Calculated properties

GW (G₀W₀@PBE) run on trigonal HfSSe (P3m1), +2% uniaxial deformation along [11-20] finished: calculated smallest direct gap = 2.383 eV
GW (G₀W₀@PBE) run on monoclinic GeZr2O6 (C2), +1.5% uniaxial deformation along [001] finished: calculated smallest direct gap = 6.574 eV